First-principles data

formula	case	method	remark	result
atomic O adsorbed on ferromagnetic Ni(111)	2 O* per cell, areal density 4.2 nm⁻², weakest-binding O at its minimum-energy site, other O* staying adsorbed	rev-vdW-DF2	-	ν_min(O) (lowest of 3 modes, fixed host) 391 cm^-1; vibrational wavenumber of O in the frozen host (intermediate mode of three) 396 cm^-1; O vibrational frequency (highest of three modes, frozen lattice) 484 cm^-1
added oxygen atom in amorphous NbN	one cell, lowest-energy site, 5 × Nb at 2.09, 2.17, 2.19, 2.26, 2.35 Å	r2SCAN	a learned potential made the glass	oxygen vibrational wavenumber in the fixed host (lowest of three modes) 319 cm^-1; frequency of the second-lowest of the three oxygen vibrational modes with the host held fixed 441 cm^-1; O vibrational frequency (frozen host, highest of three modes) 606 cm^-1
the transition state for diffusion of O into the Co/Si-terminated CoSi(100) surface	the most weakly bound atom of an adsorbed layer of 5.1 O atoms/nm² (4 per cell), with the others left on the surface, between its most stable site up to 2.15 Å deep and that 2.15 to 4.3 Å deep	rev-vdW-DF2	magnetic, but relaxed without spin	O local-mode frequency, lower of two normal to the migration path, host frozen 344 cm^-1; vibrational wavenumber of O in the frozen host (upper of two modes normal to the path) 740 cm^-1
interstitial oxygen impurity just beneath the (100) face of rhodium	1.7 O/nm², most stable site at depth ≤ 2.15 Å	rev-vdW-DF2	-	ν_min(O) (lowest of 3 modes, fixed host) 411 cm^-1; vibrational wavenumber of O in the frozen host (intermediate mode of three) 451 cm^-1; O vibrational frequency (highest of three modes, frozen lattice) 494 cm^-1